{"compound": "HCHO* → CH2* + O* on Ir(111) at an hfac precoverage of 1.9 nm⁻²", "system": "1.61 nm² cell, hfac: hexafluoroacetylacetonate", "method": "rev-vdW-DF2", "remark": "this method missed its lab check on clean surfaces' barriers", "intrinsic activation energy of the surface step, from the adsorbed reactant [eV]": 1.22, "activation barrier for the back reaction starting from separately adsorbed products [eV]": 1.28}